First-principles data

attack of HF$_{2}$⁻, accompanied by NH$_{4}$⁺, that cleaves the Si–Ge bond of SiH$_{2}$(GeH$_{3}$)-GeH$_{3}$ (a molecular model of SiGe) in water, explicit solvation by 3 extra waters, 1 molar etchant in preassociated form, associative channel
functional: LC-ωPBE-D3(BJ)/SMD//B3LYP-D4
remark: this method missed its lab check; no saddle was found, so a constrained structure stands in for it; in ωB97M-V/SMD it lies below a neighboring minimum, so is no barrier from that side
Gibbs free energy of TS2 (Si–Ge bond cleavage) relative to the separated reactants at 25 °C: 99.9 kJ/mol

Si–Ge bond cleavage in SiH$_{2}$(GeH$_{3}$)-GeH$_{3}$ (SiGe cluster model) by HO$_{2}$⁻ in aqueous solution with the anion's O–O bond left intact, explicit solvation by 3 further H2O, 1 mol dm⁻³ etchant, by an associative mechanism
functional: r2SCAN-D4/SMD//B3LYP-D4
remark: this method missed its lab check; no saddle was found, so a constrained structure stands in for it
Gibbs free energy of TS2 (Si–Ge bond cleavage) relative to the separated reactants at 25 °C: 44.1 kJ/mol